[SevenNet-0 (machine-learned potential)] tetragonal intermetallic RuNi in #123: lowest ω_opt(Γ) (< 0 if imaginary) = 125.7 cm^-1
[GGA-PBE] tetragonal hafnium dioxide, -0.5% uniaxial strain along [001]: lowest ω_opt(Γ) (< 0 if imaginary) = 47.23 cm^-1, mean high-frequency relative permittivity = 5.034; vs experimental value: unstrained HfO2 (phase not stated): electronic permittivity = 4 (refractive index squared)
[GGA-PBE] cadmium(II) iodide, isolated sheet: lowest ω_opt(Γ) (< 0 if imaginary) = 45.48 cm^-1
[GGA-PBE] tetragonal AgAu2N (silver gold nitride) in #123, -0.5% biaxial strain in the (001) plane: lowest ω_opt(Γ) (< 0 if imaginary) = -37.04 cm^-1
[GGA-PBEsol] orthorhombic ScInGaN3 (scandium indium gallium nitride) in #44, -2.4% biaxial strain in the (001) plane: lowest ω_opt(Γ) (< 0 if imaginary) = 105.5 cm^-1, mean high-frequency relative permittivity = 6.968, orientationally averaged refractive index in the long-wavelength limit = 2.640
[PET-OMat-S (machine-learned potential)] AlIn in P4/mmm, +3% uniaxial strain along [001] (remark: doubtful: it relaxed to a cell whose proportions differ from the given one's by over 8%): lowest ω_opt(Γ) (< 0 if imaginary) = 71.41 cm^-1
[GGA-PBEsol] pyrite-type magnesium ditelluride, +1.5% biaxial strain in the (111) plane: lowest ω_opt(Γ) (< 0 if imaginary) = 52.62 cm^-1
[GGA-PBE] orthorhombic ordered Ge0.4Sn0.6O2 in #65: lowest ω_opt(Γ) (< 0 if imaginary) = 72.41 cm^-1
[PET-OMat-S (machine-learned potential)] rhombohedral Mn2CO in #166: lowest ω_opt(Γ) (< 0 if imaginary) = 168.3 cm^-1
[GGA-PBEsol] zabuyelite (dilithium carbonate) in #15, +2.4% biaxial strain in the (001) plane: lowest ω_opt(Γ) (< 0 if imaginary) = 98.33 cm^-1, mean high-frequency relative permittivity = 2.470, orientationally averaged refractive index in the long-wavelength limit = 1.572; vs experimental value: unstrained Li2CO3 (monoclinic, C2/c): refractive index = 1.43 (at 589 nm, lower of two listed values)
[GGA-PBEsol] antifluorite dimagnesium plumbide, +1.5% biaxial strain in the (001) plane, other dimensions held: lowest ω_opt(Γ) (< 0 if imaginary) = 162.8 cm^-1
[PET-MAD-S 1.6 (machine-learned potential)] orthorhombic Ge2Si in #44, at 8 GPa: lowest ω_opt(Γ) (< 0 if imaginary) = 83.87 cm^-1
[PET-OMat-S (machine-learned potential)] PtIr3Ge4 in Pm: lowest ω_opt(Γ) (< 0 if imaginary) = 66.06 cm^-1
[SevenNet-l3i5+D3(BJ) (machine-learned potential)] tetragonal AZTS in #121, +1.8% shear strain between [110] and [001]: lowest ω_opt(Γ) (< 0 if imaginary) = 44.67 cm^-1
[PET-OMAD-S (machine-learned potential)] tetragonal BaNbAg2Sb4 (barium niobium silver antimonide) in #99: lowest ω_opt(Γ) (< 0 if imaginary) = 38.62 cm^-1
[SevenNet-0+D3(BJ) (machine-learned potential)] cubic trisodium arsenide in #225, -1.5% uniaxial strain along [110]: lowest ω_opt(Γ) (< 0 if imaginary) = 88.81 cm^-1